Calculated properties

* Sr2YRh4Sb3 in P-4m2, neutral Sb vacancy (5-fold site), 30-atom cell: r2SCAN+SOC electronic DOS in a window of about ±0.4 eV centered on the Fermi energy 0.597 states/eV per atom
* Pt2LaMg2 in P4/mmm, #123: r2SCAN-L electronic DOS in a window of about ±0.4 eV centered on the Fermi energy 0.539 states/eV per atom